| formula | space group | system | method | remark | result |
|---|---|---|---|---|---|
| monoclinic HfO2 | P21/c | N on O's site next to Ta on Hf's site, on the O site with 4 Hf neighbours at a mean 2.20 Å, net spin 1 μB at charge +1 and 0 μB at charge 0, in a metastable form at charge +1 | DD-r2SCAN | one charge is never the lowest (negative U); the host also self-traps holes; such barriers missed their lab check, and real ones can be far lower | classical thermal barrier for hole capture from the 1D configuration-coordinate model, starting charge state 0 0.07 eV; hole capture barrier from Marcus theory (initial charge state 0) 0.04 eV |
| β-gallium oxide | No. 12 | vacancy–sulfur defect pair (V_O–S_O), on the O site with 3 Ga neighbours at a mean 1.91 Å and the O site with 3 Ga neighbours at a mean 1.91 Å, net spin 0 μB at charge +2 and 1 μB at charge +1, in a metastable form at charge +2 | hybrid DFT (HSE06) | one charge is never the lowest (negative U); one vibration describes it poorly; the host also self-traps holes; such barriers missed their lab check, and real ones can be far lower | classical thermal barrier for hole capture from the 1D configuration-coordinate model, starting charge state +1 0.97 eV |
| hexagonal lanthanum oxide | No. 164 | cobalt incorporated on the lanthanum sublattice (Co_La), net spin 4 μB at charge 0 and 3 μB at charge -1 | DFT (r2SCAN) | such barriers missed their lab check, and real ones can be far lower | classical barrier to electron trapping by the defect in charge state 0, from configuration-coordinate curves 0.53 eV; electron capture barrier from Marcus theory (initial charge state 0) 0.44 eV |
| diamond cubic Si | Fd-3m | C on Si's site next to Pt on Si's site, net spin 0 μB at charge 0 and 1 μB at charge -1 | DFT (r2SCAN) | such barriers missed their lab check, and real ones can be far lower | classical barrier to electron trapping by the defect in charge state 0, from configuration-coordinate curves 0.00 eV; electron capture barrier from Marcus theory (initial charge state 0) 0.00 eV; hole capture barrier from Marcus theory (initial charge state -1) 1.40 eV |
| zinc-blende GaAs | F-43m | Zr on Ga's site, net spin 0 μB at charge +1 and 1 μB at charge 0 | HISS | from an extrapolated curve; such barriers missed their lab check, and real ones can be far lower | classical barrier to electron trapping by the defect in charge state +1, from configuration-coordinate curves 0.64 eV |
| InGaZnO4 (IGZO) | No. 10 | oxygen–tungsten defect pair (O_i–W_In), with its cations ordered, on the In site with 6 O neighbours at a mean 2.19 Å, net spin 0 μB at charge +3 and 1 μB at charge +2, in a metastable form at charge +3 | DD-r2SCAN | a lower electronic state was found; one charge is never the lowest (negative U); such barriers missed their lab check, and real ones can be far lower | classical barrier to electron trapping by the defect in charge state +3, from configuration-coordinate curves 0.17 eV; classical thermal barrier for hole capture from the 1D configuration-coordinate model, starting charge state +2 0.19 eV |
| Ge (germanium) | - | aluminum–aluminum defect pair (Al_Ge–Al_Ge), net spin 1 μB at charge -1 and 0 μB at charge -2 | HISS | the pair isn't bound at some charges; from an extrapolated curve; such barriers missed their lab check, and real ones can be far lower | classical thermal barrier for hole capture from the 1D configuration-coordinate model, starting charge state -2 0.21 eV |
| InP (indium phosphide) | - | indium-on-phosphorus antisite (In_P), net spin 3 μB at charge +1 and 2 μB at charge 0 | HISS | from an extrapolated curve; such barriers missed their lab check, and real ones can be far lower | classical barrier to electron trapping by the defect in charge state +1, from configuration-coordinate curves 0.26 eV |